Computed values

r2SCAN molecular dynamics predicts that one impact of a neutral 50 eV Ar atom on (100)-oriented Si slab with a 2×1 reconstruction and every dimer atom singly terminated by F (0° incidence, line of flight 1.28 Å from F located 1.5 Å above the top and 1.26 Å from Si located at the top, surface temperature 0 K, depths relative to the host's highest atom, below positive) (remark: one trajectory, not a mean) has a distance from the projectile to the nearest atom at 0.8 fs of 3.24 angstrom, a distance from the projectile to the nearest atom at 5 fs of 2.65 angstrom, a distance from the projectile to the nearest atom at 9.2 fs of 2.12 angstrom, a distance from the projectile to the nearest atom at 13.5 fs of 1.71 angstrom, a distance from the projectile to the nearest atom at 18.1 fs of 1.68 angstrom and a distance from the projectile to the nearest atom at 22.9 fs of 2.05 angstrom.